According to r²SCAN with a full core hole, an O atom (neighbours Ga at 1.81 Å (which has 4 O), Ga at 1.90 Å (3 O), Zn at 1.96 Å (4 O); 3.1 Å from the defect) at an O vacancy (charge 0; the missing O was bonded to 3 Ga; nearest metals Ga at 1.5 Å, Ga at 1.5 Å, Ga at 2.4 Å, Ga at 2.9 Å and Ga at 3.3 Å) in amorphous Ga-Zn-O with Ga:Zn = 5:1 (1 eV smearing, energy calibration from the experimental ZnO peak position) (remark: not checked against measurements; a learned potential made the glass) has a cross section at the 1st of 3 maxima in the O K-edge NEXAFS spectrum of 1.04 Mb, an O K-edge absorption cross section at the 2nd of 3 peaks of 0.90 Mb and a maximum cross-section of the 3rd of 3 peaks in the O K-edge absorption spectrum of 0.37 Mb.
At the r²SCAN with a full core hole level, an O atom (neighbours Zn at 1.98 Å (which has 5 O), Zn at 2.02 Å (4 O), In at 2.11 Å (6 O), In at 2.40 Å (6 O)) in amorphous In-Zn-O with In:Zn = 5:1 (no defects, quench #7, broadening = 1 eV, energy calibrated to expt. ZnO peak) (remark: not checked against measurements; a learned potential made the glass) shows a cross section at the 1st of 4 maxima in the O K-edge NEXAFS spectrum of 0.98 Mb, an O K-edge absorption cross section at the 2nd of 4 peaks of 0.80 Mb, a maximum cross-section of the 3rd of 4 peaks in the O K-edge absorption spectrum of 0.74 Mb and a peak absorption cross section σ_peak at the oxygen K edge (4th peak out of 4) of 0.40 Mb.
At the r²SCAN with a full core hole level, an O atom (neighbours Ga at 1.84 Å (which has 4 O), Ga at 1.84 Å (4 O), Zn at 1.96 Å (5 O)) in amorphous 1:4:1 indium-gallium-zinc oxide (no defects, quench no. 6, restructured to lower energy, spectral broadening 1 eV, energy calibration based on the experimental peak position of ZnO) (remark: not checked against measurements; a learned potential made the glass) shows a cross section at the 1st of 2 maxima in the O K-edge NEXAFS spectrum of 1.35 Mb and an O K-edge absorption cross section at the 2nd of 2 peaks of 0.43 Mb.
According to LAK with a full core hole on r²SCAN geometries, an O atom (of a hydroxyl; neighbours Ga at 1.97 Å (which has 4 O), Zn at 1.98 Å (4 O); H at 0.979 Å; 0.98 Å from the defect) at interstitial H (charge +1; as a hydroxyl; nearest metals Zn at 2.3 Å, Ga at 2.4 Å, Ga at 2.8 Å, Zn at 3.0 Å and Zn at 3.1 Å) in amorphous Ga-Zn-O with Ga:Zn = 1:2 (1 eV smearing, energy calibration from the experimental ZnO peak position) (remark: not checked against measurements; a learned potential made the glass; includes a lasting rearrangement of the glass) has an absorption cross-section at the only O K-edge peak of 1.81 Mb.
At the LAK with a full core hole on r²SCAN geometries level, an O atom (neighbours Ga at 1.81 Å (which has 4 O), Ga at 1.84 Å (5 O), Zn at 2.06 Å (4 O); 3.53 Å from the defect) at an O vacancy (charge 0; the missing O was bonded to 2 Ga and 1 Zn; nearest metals Ga at 1.4 Å, Ga at 1.6 Å, Zn at 2.4 Å, Ga at 3.1 Å and Ga at 3.3 Å) in amorphous Ga-Zn-O with Ga:Zn = 2:1 (1 eV smearing, energy calibration from the experimental ZnO peak position) (remark: not checked against measurements; a learned potential made the glass) shows a cross section at the 1st of 4 maxima in the O K-edge NEXAFS spectrum of 0.98 Mb, an O K-edge absorption cross section at the 2nd of 4 peaks of 0.64 Mb, a maximum cross-section of the 3rd of 4 peaks in the O K-edge absorption spectrum of 0.58 Mb and a peak absorption cross section σ_peak at the oxygen K edge (4th peak out of 4) of 0.34 Mb.
According to r²SCAN with half a core hole, an O atom (neighbours Zn at 2.08 Å (which has 4 O), In at 2.08 Å (5 O), In at 2.12 Å (4 O), Ga at 2.12 Å (5 O)) in reduced-density amorphous InGaZnO4 (ρ = 4.75 g cm⁻³) (no defects, quench #6, broadening = 1 eV, energy calibrated to expt. ZnO peak) (remark: not checked against measurements; a learned potential made the glass) has a cross section at the 1st of 3 maxima in the O K-edge NEXAFS spectrum of 0.99 Mb, an O K-edge absorption cross section at the 2nd of 3 peaks of 0.92 Mb and a maximum cross-section of the 3rd of 3 peaks in the O K-edge absorption spectrum of 0.43 Mb.
According to r²SCAN with a full core hole, an O atom (neighbours In at 2.07 Å (which has 5 O), In at 2.10 Å (5 O), In at 2.18 Å (5 O), In at 2.46 Å (6 O)) in amorphous 5:1:3 indium-gallium-zinc oxide (no defects, quench #5, broadening = 1 eV, energy calibrated to expt. ZnO peak) (remark: not checked against measurements; a learned potential made the glass) has a cross section at the 1st of 2 maxima in the O K-edge NEXAFS spectrum of 0.97 Mb and an O K-edge absorption cross section at the 2nd of 2 peaks of 1.12 Mb.
According to LAK with a full core hole on r²SCAN geometries, an O atom (neighbours Ga at 1.84 Å (which has 4 O), Ga at 1.91 Å (4 O), Ga at 1.94 Å (3 O); 2.43 Å from the defect) at an O vacancy (charge 0; the missing O was bonded to 2 In and 1 Ga; nearest metals Ga at 1.4 Å, In at 2.1 Å, In at 2.5 Å, Ga at 2.9 Å and Ga at 3.3 Å) in amorphous In-Ga-O with In:Ga = 1:2 (1 eV smearing, energy calibration from the experimental ZnO peak position) (remark: not checked against measurements; a learned potential made the glass) has a cross section at the 1st of 3 maxima in the O K-edge NEXAFS spectrum of 1.21 Mb, an O K-edge absorption cross section at the 2nd of 3 peaks of 1.02 Mb and a maximum cross-section of the 3rd of 3 peaks in the O K-edge absorption spectrum of 0.48 Mb.
According to LAK with a full core hole on r²SCAN geometries, an O atom (neighbours Ga at 1.86 Å (which has 4 O), Ga at 1.91 Å (4 O), In at 2.10 Å (5 O); 1.48 Å from the defect) at an O vacancy (charge +2; the missing O was bonded to 1 In and 2 Ga; nearest metals Ga at 1.9 Å, In at 2.0 Å, Ga at 2.2 Å, In at 2.9 Å and Ga at 3.6 Å) in amorphous 2:3:1 indium-gallium-zinc oxide (1 eV smearing, energy calibration from the experimental ZnO peak position) (remark: not checked against measurements; a learned potential made the glass; includes a lasting rearrangement of the glass) has a cross section at the 1st of 4 maxima in the O K-edge NEXAFS spectrum of 0.96 Mb, an O K-edge absorption cross section at the 2nd of 4 peaks of 1.02 Mb, a maximum cross-section of the 3rd of 4 peaks in the O K-edge absorption spectrum of 0.56 Mb and a peak absorption cross section σ_peak at the oxygen K edge (4th peak out of 4) of 0.39 Mb.
At the r²SCAN with a full core hole level, the mean spectrum of 8 random O atoms in amorphous 2:2:1 indium-gallium-zinc oxide (no defects, quench #7, broadening = 1 eV, energy calibrated to expt. ZnO peak) (remark: not checked against measurements; a learned potential made the glass) shows a cross section at the 1st of 2 maxima in the O K-edge NEXAFS spectrum of 1.05 Mb and an O K-edge absorption cross section at the 2nd of 2 peaks of 0.81 Mb.
At the r²SCAN with a full core hole level, an O atom (neighbours Ga at 1.89 Å (which has 4 O), In at 2.06 Å (5 O), In at 2.16 Å (6 O)) in amorphous 3:2:1 indium-gallium-zinc oxide (no defects, quench #8, broadening = 1 eV, energy calibrated to expt. ZnO peak) (remark: not checked against measurements; a learned potential made the glass) shows a cross section at the 1st of 3 maxima in the O K-edge NEXAFS spectrum of 0.89 Mb, an O K-edge absorption cross section at the 2nd of 3 peaks of 0.93 Mb and a maximum cross-section of the 3rd of 3 peaks in the O K-edge absorption spectrum of 0.80 Mb.
According to r²SCAN with half a core hole, an O atom (of a hydroxyl; neighbours Ga at 1.88 Å (which has 4 O), In at 2.21 Å (6 O); H at 1.000 Å; 1.0 Å from the defect) at interstitial H (charge +1; as a hydroxyl; nearest metals Ga at 2.3 Å, In at 2.6 Å, Ga at 2.8 Å, Ga at 2.8 Å and Ga at 2.9 Å) in amorphous 1:2:1 indium-gallium-zinc oxide (1 eV smearing, energy calibration from the experimental ZnO peak position) (remark: not checked against measurements; a learned potential made the glass) has a cross section at the 1st of 3 maxima in the O K-edge NEXAFS spectrum of 0.75 Mb, an O K-edge absorption cross section at the 2nd of 3 peaks of 1.10 Mb and a maximum cross-section of the 3rd of 3 peaks in the O K-edge absorption spectrum of 1.41 Mb.
At the r²SCAN with a full core hole level, an O atom (neighbours Ga at 1.94 Å (which has 5 O), Ga at 2.07 Å (5 O), In at 2.08 Å (5 O), In at 2.36 Å (6 O)) in amorphous In-Ga-O with In:Ga = 2:1 (no defects, quench #4, broadening = 1 eV, energy calibrated to expt. ZnO peak) (remark: not checked against measurements; a learned potential made the glass) shows a cross section at the 1st of 3 maxima in the O K-edge NEXAFS spectrum of 0.97 Mb, an O K-edge absorption cross section at the 2nd of 3 peaks of 0.65 Mb and a maximum cross-section of the 3rd of 3 peaks in the O K-edge absorption spectrum of 0.86 Mb.
At the LAK with a full core hole on r²SCAN geometries level, an O atom (neighbours Ga at 1.87 Å (which has 4 O), Zn at 2.00 Å (4 O), In at 2.04 Å (4 O); 2.48 Å from the defect) at an O vacancy (charge +2; the missing O was bonded to 1 In, 1 Ga and 1 Zn; nearest metals In at 2.2 Å, Ga at 2.3 Å, Zn at 2.4 Å, Zn at 3.2 Å and Zn at 3.3 Å) in amorphous 1:1:2 indium-gallium-zinc oxide (1 eV smearing, energy calibration from the experimental ZnO peak position) (remark: not checked against measurements; a learned potential made the glass) shows a cross section at the 1st of 3 maxima in the O K-edge NEXAFS spectrum of 0.39 Mb, an O K-edge absorption cross section at the 2nd of 3 peaks of 1.04 Mb and a maximum cross-section of the 3rd of 3 peaks in the O K-edge absorption spectrum of 0.42 Mb.
At the r²SCAN with a full core hole level, an O atom (of a hydroxyl; neighbours Ga at 1.86 Å (which has 5 O), In at 2.11 Å (6 O); H at 1.015 Å; 1.01 Å from the defect) at interstitial H (charge +1; as a hydroxyl; nearest metals Ga at 2.3 Å, In at 2.7 Å, In at 2.7 Å, In at 2.9 Å and In at 2.9 Å) in amorphous 3:1:2 indium-gallium-zinc oxide (1 eV smearing, energy calibration from the experimental ZnO peak position) (remark: not checked against measurements; a learned potential made the glass; includes a lasting rearrangement of the glass) shows a cross section at the 1st of 2 maxima in the O K-edge NEXAFS spectrum of 1.21 Mb and an O K-edge absorption cross section at the 2nd of 2 peaks of 0.52 Mb.
According to r²SCAN with half a core hole, an O atom (of a hydroxyl; neighbours Zn at 1.99 Å (which has 4 O), Zn at 2.00 Å (4 O), Zn at 2.08 Å (4 O); H at 0.977 Å; 0.98 Å from the defect) at interstitial H (charge +1; as a hydroxyl; nearest metals Zn at 2.5 Å, Zn at 2.5 Å, Zn at 2.5 Å, Zn at 2.6 Å and Zn at 2.7 Å) in amorphous In-Zn-O with In:Zn = 1:5 (1 eV smearing, energy calibration from the experimental ZnO peak position) (remark: not checked against measurements; a learned potential made the glass) has a cross section at the 1st of 3 maxima in the O K-edge NEXAFS spectrum of 0.99 Mb, an O K-edge absorption cross section at the 2nd of 3 peaks of 1.33 Mb and a maximum cross-section of the 3rd of 3 peaks in the O K-edge absorption spectrum of 0.72 Mb.